First-principles data

r2SCAN run on Ca3AlGa2Si2NbO14 [C2], -0.5% uniaxial strain along [100] finished: static dielectric constant = 21